Calculated properties

With DFT (r2SCAN), we obtain for CrPd12Pt3 in #123 a worst-axis ρ0λ of 8.94 ×10⁻¹⁶ Ω m² and a degree of spin polarization of the current of -21 %.
Calculations on Sr2PtSn6 in #38 with DFT (r2SCAN) yield a worst-axis ρ0λ of 108 ×10⁻¹⁶ Ω m².
Calculations on MoRu5Ga4 in #123 with DFT (r2SCAN) yield a worst-axis ρ0λ of 23.9 ×10⁻¹⁶ Ω m².
With DFT (r2SCAN), we obtain for Zr3Fe8Ga in #160 a worst-axis ρ0λ of 24.2 ×10⁻¹⁶ Ω m² and a degree of spin polarization of the current of 42 %.
Calculations on Y2Pd3AuGa4 in #115 with DFT (r2SCAN) yield a worst-axis ρ0λ of 19.3 ×10⁻¹⁶ Ω m².
With DFT (r2SCAN), we obtain for Y2CoNiSn4 in #6 a worst-axis ρ0λ of 87.9 ×10⁻¹⁶ Ω m².
Calculations on Ba5Ag2Bi in #140 with DFT (r2SCAN) yield a worst-axis ρ0λ of 106 ×10⁻¹⁶ Ω m² and a degree of spin polarization of the current of -7 %.
With DFT (r2SCAN), we obtain for Fe7Ni2 in #164 a worst-axis ρ0λ of 10.8 ×10⁻¹⁶ Ω m² and a degree of spin polarization of the current of 80 %.
Calculations on ScW2Al4 in I4/mmm with DFT (r2SCAN) yield a worst-axis ρ0λ of 26.7 ×10⁻¹⁶ Ω m².
With DFT (r2SCAN), we obtain for BaGe2 in #164 a worst-axis ρ0λ of 231 ×10⁻¹⁶ Ω m².
Calculations on Y3Mg4Ni4 in Immm with DFT (r2SCAN) yield a worst-axis ρ0λ of 26.0 ×10⁻¹⁶ Ω m².
Calculations on NiPt5Cu6 in #71 with DFT (r2SCAN) yield a worst-axis ρ0λ of 11.2 ×10⁻¹⁶ Ω m² and a degree of spin polarization of the current of 19 %.
Calculations on Zr6CoAl2 in #189 with DFT (r2SCAN) yield a worst-axis ρ0λ of 25.7 ×10⁻¹⁶ Ω m² and a degree of spin polarization of the current of 22 %.
With DFT (r2SCAN), we obtain for LaOs2B2 in Fddd a worst-axis ρ0λ of 42.9 ×10⁻¹⁶ Ω m².
With DFT (r2SCAN), we obtain for Sc2Ru5AlB2 in #127 a worst-axis ρ0λ of 21.8 ×10⁻¹⁶ Ω m².
Calculations on Y5RuIn4 in #123 with DFT (r2SCAN) yield a worst-axis ρ0λ of 29.0 ×10⁻¹⁶ Ω m².
Calculations on BaAu2AlSe4 in #23 with r²SCAN+rVV10 yield a worst-axis ρ0λ of 47.7 ×10⁻¹⁶ Ω m².
With DFT (r2SCAN), we obtain for Ca2Au3P in Pmm2 a worst-axis ρ0λ of 23.3 ×10⁻¹⁶ Ω m².
With r²SCAN+rVV10, we obtain for K3AgAu2Cl9 in #164 a worst-axis ρ0λ of 67.4 ×10⁻¹⁶ Ω m².
Calculations on Pu2Ir5B4 in #69 with DFT (r2SCAN) yield a worst-axis ρ0λ of 99.1 ×10⁻¹⁶ Ω m² and a degree of spin polarization of the current of -23 %.
Calculations on Sr4Th3UN8 in #166 with DFT (r2SCAN) yield a worst-axis ρ0λ of 43.9 ×10⁻¹⁶ Ω m² and a degree of spin polarization of the current of -2 %.
With DFT (r2SCAN), we obtain for CuSc6S5 in C2/m a worst-axis ρ0λ of 34.3 ×10⁻¹⁶ Ω m².
With DFT (r2SCAN), we obtain for MgPd6As2 in #12 a worst-axis ρ0λ of 27.0 ×10⁻¹⁶ Ω m².
With DFT (r2SCAN), we obtain for Sr2CrN3 in Cmcm a worst-axis ρ0λ of 153 ×10⁻¹⁶ Ω m² and a degree of spin polarization of the current of 6 %.